First-principles data

B$_{4}$N$_{3}$P (space group Imm2, orthorhombic) | M06-SX | hole mass (harmonic mean over directions) 0.764 m_e
intermetallic CoPdCuSn (space group P3m1, trigonal) | PBEsol | density of states within about 0.4 eV of the Fermi level 1.071 states/eV per atom
Ti$_{4}$Co$_{7}$Ge$_{6}$ (titanium cobalt germanide) (space group Im$\bar{3}$m, cubic), $\mathrm{Al_{Ge}}$, 1 in 12 | r²SCAN+rVV10 | density of states within about 0.4 eV of the Fermi level 0.669 states/eV per atom
L21 Ag$_{2}$InY(1 1 0), 7.3 Å film | PBEsol | work function 3.8 eV
AgF (silver fluoride) (space group P6$_{3}$/mmc, hexagonal), (10$\bar{1}$0) face, 10.6 Å film | PBEsol | surface energy 0.3 J/m2
Br$_{4}$NbOTl (space group C2, monoclinic), two-dimensional (2D) nanosheet, 2 layers | optB88-vdW | cleavage energy 0.3 J/m2
Sr$_{3}$Sn$_{2}$O$_{7}$ (strontium tin oxide) (space group Cmcm, orthorhombic), $\mathrm{H_{O}}$ (site 1 of 4), 1 in 28 | PBEsol+D3(BJ) (remark: doubtful: it includes the strain energy of another functional's geometry) | substitution energy 4.3 eV
intermetallic RhIn$_{5}$ (space group I4/mcm, tetragonal), $\mathrm{Mg_{In}}$ (10-fold site), 1 in 20 | r²SCAN | substitution energy -0.3 eV